r2SCAN on r2SCAN+rVV10 geometries gives intact adsorbed ZrCl4 on pristine Cu(100) (0.99 nm⁻² coverage) a work function after adsorption of 4.81 eV.